First-principles data

[r2SCAN] Ti_Ru substitutional defect at the coincidence-site interface of RuAl(110) and cubic (3C) SiC(111) with Si termination, lowest-energy site, one solute atom per 1.64 nm², 13:20 surface unit cell match, twist angle 16.1°, SiC strain 0.8% and -1.3% (remark: an idealized interface, with no sites tried inside the SiC; the host has moments that may be an artifact): nearest C neighbour distance from the Ti solute = 2.44 angstrom, nearest Ru neighbour distance from the Ti solute = 2.62 angstrom, nearest Si neighbour distance from the Ti solute = 2.63 angstrom, nearest Al neighbour distance from the Ti solute = 2.64 angstrom, Bader charge of the titanium solute = 1.23 e, atomic magnetic moment of the Ti solute, Hirshfeld partitioning = 0.00 μB